DFT results

* copper (space group Fm-3m, no. 225), Ge solute atom at the (100) surface, unreconstructed vicinal (9 -1 1) surface, steps along [011], terrace width 11.4 Å, one Ge per 7.6 Å of step length, Ge substituting for a surface-layer Cu atom at the foot of the step: PBEsol (remark: converged only to about 0.04 eV) work function change relative to the clean surface 0.02 eV